Q: What does r2SCAN give for YSc2In2N5 (No. 8) (+4.5% biaxial strain in the (001) plane)?
A: The energy relative to the unstrained cell is 48.13 meV/atom and the mean in-plane stress, positive in tension is 11.82 GPa.

Task: estimate the Stillinger-Weber (force field) result for Cd4HgTe5 (No. 160) (+3% shear strain between [11-20] and [0001]).
Answer: energy relative to the unstrained cell 1.617 meV/atom and shear stress 0.507 GPa

Q: What does PET-OMAD-S (machine-learned potential) give for TaNb4Mo (Cmmm) (+2% uniaxial strain along [100])?
A: The energy relative to the unstrained cell is 2.824 meV/atom and the uniaxial stress, positive in tension is 2.681 GPa.

Q: What does PBEsol give for RbLi2BiBr3Cl3 (No. 1) (+1% biaxial strain in the (100) plane)?
A: The energy relative to the unstrained cell is 0.455 meV/atom and the mean in-plane stress, positive in tension is 0.229 GPa.

Task: estimate the PBEsol result for SrCuO2 (No. 63) (-3% biaxial strain in the (010) plane, other dimensions held).
Answer: energy relative to the unstrained cell 17.95 meV/atom and mean in-plane stress, positive in tension -7.371 GPa

Task: estimate the PET-OMAD-S (machine-learned potential) result for D0a TiCu3 (-0.5% uniaxial strain along [100]).
Answer: energy relative to the unstrained cell 0.237 meV/atom and uniaxial stress, positive in tension -1.193 GPa

Task: estimate the SevenNet-l3i5 (machine-learned potential) result for ScSbNi2O6 (R3) (-1.5% biaxial strain in the (11-20) plane, other dimensions held) (remark: not the ground state).
Answer: energy relative to the unstrained cell 6.160 meV/atom and mean in-plane stress, positive in tension -6.040 GPa

Task: estimate the CHGNet 0.3.0 (machine-learned potential) result for Pb3SnSe4 (No. 166) (-1% biaxial strain in the (0001) plane).
Answer: energy relative to the unstrained cell 0.332 meV/atom and mean in-plane stress, positive in tension -0.164 GPa

Task: estimate the PBEsol result for Rb2TlI3 (Immm) (+1.5% biaxial strain in the (001) plane).
Answer: energy relative to the unstrained cell 1.307 meV/atom and mean in-plane stress, positive in tension 0.304 GPa

Q: What does PBEsol give for ceria (CeO2) (Fm-3m) (+1.5% uniaxial strain along [001], other dimensions held)?
A: The energy relative to the unstrained cell is 2.854 meV/atom and the uniaxial stress, positive in tension is 5.207 GPa.

Q: What does r2SCAN give for Rb2AuCl (Cmcm) (-1.2% uniaxial strain along [010])?
A: The energy relative to the unstrained cell is 0.442 meV/atom and the uniaxial stress, positive in tension is -0.327 GPa.

Q: What does HSE06 give for hcp Au (P63/mmc) (-0.5% uniaxial strain along [11-20]) (remark: doubtful: the k-mesh, or the interpolation on it, may be too coarse)?
A: The energy relative to the unstrained cell is -0.427 meV/atom and the uniaxial stress, positive in tension is 0.621 GPa.

Q: What does MACE-MPA-0 (machine-learned potential) give for GeSi3 (No. 122) (-3% uniaxial strain along [100])?
A: The energy relative to the unstrained cell is 4.702 meV/atom and the uniaxial stress, positive in tension is -2.313 GPa.

Task: estimate the Stillinger-Weber (force field) result for CdHgZn2Se4 (No. 156) (+2.25% shear strain between [11-20] and [1-100]).
Answer: energy relative to the unstrained cell 1.215 meV/atom and shear stress 0.684 GPa

Task: estimate the PET-OMAD-S (machine-learned potential) result for PtAu4 (No. 87) (-0.75% biaxial strain in the (100) plane).
Answer: energy relative to the unstrained cell 0.588 meV/atom and mean in-plane stress, positive in tension -0.779 GPa

Q: What does SOGGA11 give for chalcopyrite ZnSiP2 (I-42d) (+0.5% biaxial strain in the (001) plane)?
A: The energy relative to the unstrained cell is 0.264 meV/atom and the mean in-plane stress, positive in tension is 0.544 GPa.

Q: What does PET-OMat-S (machine-learned potential) give for CaO2 (C2/c) (-4.5% biaxial strain in the (001) plane)?
A: The energy relative to the unstrained cell is 32.69 meV/atom and the mean in-plane stress, positive in tension is -9.613 GPa.

Q: What does PBEsol+D3 give for Al3PAs2 (I-4m2) (-1% biaxial strain in the (001) plane)?
A: The energy relative to the unstrained cell is 1.579 meV/atom and the mean in-plane stress, positive in tension is -1.161 GPa.

Q: What does PBEsol give for powellite (CaMoO4) (+2% uniaxial strain along [001])?
A: The energy relative to the unstrained cell is 1.567 meV/atom and the uniaxial stress, positive in tension is 1.934 GPa.

Task: estimate the AM05 result for CsCl2 (No. 139) (-1.5% uniaxial strain along [100]).
Answer: energy relative to the unstrained cell 0.443 meV/atom and uniaxial stress, positive in tension -0.178 GPa

Task: estimate the PET-OMat-S (machine-learned potential) result for SrSbBiO6 (No. 149) (+1.5% uniaxial strain along [11-20]).
Answer: energy relative to the unstrained cell 1.415 meV/atom and uniaxial stress, positive in tension 1.925 GPa

Q: What does PBEsol give for wurtzite BeO (No. 186) (+3.6% uniaxial strain along [1-100], other dimensions held)?
A: The energy relative to the unstrained cell is 10.91 meV/atom and the uniaxial stress, positive in tension is 14.57 GPa.

Task: estimate the MACE-MPA-0+D3(BJ) (machine-learned potential) result for ZnBiI (Cmcm) (-1.6% uniaxial strain along [001]).
Answer: energy relative to the unstrained cell 0.669 meV/atom and uniaxial stress, positive in tension -0.392 GPa

Q: What does r2SCAN give for CsI2 (No. 12) (+1% biaxial strain in the (100) plane)?
A: The energy relative to the unstrained cell is 0.396 meV/atom and the mean in-plane stress, positive in tension is 0.112 GPa.